BaEuPBr (R3m) by r²SCAN+rVV10 => Eu–P nearest-neighbor distance 2.96 angstrom, Ba–P nearest-neighbor distance 3.14 angstrom, Eu–Br nearest-neighbor distance 3.26 angstrom
Y2Mg2Fe (I4/mmm) by DFT (r2SCAN) => Y–Fe nearest-neighbor distance 2.99 angstrom, nearest-neighbour Mg–Mg distance 3.09 angstrom
Ag3MgF6 (P21/c) by DFT (r2SCAN) => Mg–F nearest-neighbor distance 1.96 angstrom, Ag–F nearest-neighbor distance 2.11 angstrom
Ag8Zn3Ga2 (C2/m) by DFT (r2SCAN) => Ag–Zn nearest-neighbor distance 2.52 angstrom, Ag–Ga nearest-neighbor distance 2.59 angstrom, nearest-neighbour Zn–Zn distance 2.60 angstrom
TlPbDyBr6 (P-31c) by r²SCAN+rVV10 => Dy–Br nearest-neighbor distance 2.79 angstrom, Pb–Br nearest-neighbor distance 3.02 angstrom, Tl–Br nearest-neighbor distance 3.27 angstrom
CsK2CoH6 (R-3) by DFT (r2SCAN) => Co–H nearest-neighbor distance 1.55 angstrom, K–H nearest-neighbor distance 2.66 angstrom, Cs–H nearest-neighbor distance 2.86 angstrom
Pd3AgHg2 (Cmmm) by DFT (r2SCAN) => Pd–Hg nearest-neighbor distance 2.78 angstrom, Pd–Ag nearest-neighbor distance 2.83 angstrom
Mg3B7O13Cl (F-43c) by DFT (r2SCAN) => B–O nearest-neighbor distance 1.43 angstrom, Mg–O nearest-neighbor distance 2.03 angstrom, Mg–Cl nearest-neighbor distance 3.01 angstrom
FrW3Cl9 (P-3) by r²SCAN+U+rVV10 => W–Cl nearest-neighbor distance 2.41 angstrom, Fr–Cl nearest-neighbor distance 3.55 angstrom
Mg2InSn2 (P4/mbm) by DFT (r2SCAN) => Mg–Sn nearest-neighbor distance 3.01 angstrom, nearest-neighbour In–In distance 3.15 angstrom
CsKTl2I4 (P2/m) by r²SCAN+rVV10 => Tl–I nearest-neighbor distance 3.46 angstrom, K–I nearest-neighbor distance 3.59 angstrom, Cs–I nearest-neighbor distance 3.70 angstrom
CaPdF5 (Immm) by DFT (r2SCAN) => Pd–F nearest-neighbor distance 1.94 angstrom, Ca–F nearest-neighbor distance 2.18 angstrom